Computed values

hexagonal CoNiAs (P$\bar{6}$2m), neutral interstitial H atom ($\mathrm{H_{i}}$), pure-element reservoirs, 27-atom supercell
functional: SevenNet-0 (machine-learned potential)
remark: doubtful: it relaxed to a cell whose proportions differ from the given one's by over 8%
E$_{form}$: 0.37 eV

tetragonal Hf$_{2}$ZrC$_{3}$ (I4/mmm), (100) facet, 9.8 Å thick
functional: GGA-PBEsol
work function: 3.49 eV

orthorhombic Ca$_{2}$GaSi (Amm2), (010) facet, 8.8 Å thick
functional: r²SCAN
work function: 3.27 eV

NiPo (P63/mmc), (10-10) surface, 14.4 Å film
functional: HSE12s
remark: doubtful: it includes the strain energy of another functional's geometry
E$_{surf}$: 0.41 J m⁻²

monoclinic Co$_{4}$NiCu$_{2}$ (C2/m)
functional: HSE
total magnetic moment per atom: 1.29 Bohr magnetons per atom

omega-tungsten diboride, substitutional Bi on the W site ($\mathrm{Bi_{W}}$), on 1 of 16 sublattice sites
functional: DFT-LDA
D(E) averaged from about 0.4 eV below to about 0.4 eV above E$_{F}$: 0.287 states/eV per atom

rhombohedral BaSrMgPd (R3m), (11$\bar{2}$0) facet, 9.1 Å thick
functional: HSE
remark: doubtful: it includes the strain energy of another functional's geometry
E$_{surf}$: 0.44 J m⁻²

trigonal RbCdInCl$_{6}$ (P312), (11$\bar{2}$0) facet, 10.0 Å thick
functional: GGA-PBEsol
ionization potential: 7.37 eV